DFT results

- sublimation of crystalline Re2(CO)10 as intact molecules, molecular crystal, space group C2/c, Z = 2 in the primitive cell: r²SCAN+rVV10//rev-vdW-DF2 (remark: the same calculation in rev-vdW-DF2 missed its lab check on differences between like compounds) vibrationless sublimation energy Δ_subE at 0 K 107.0 kJ mol⁻¹, Δ_subH at 298 K 102.3 kJ mol⁻¹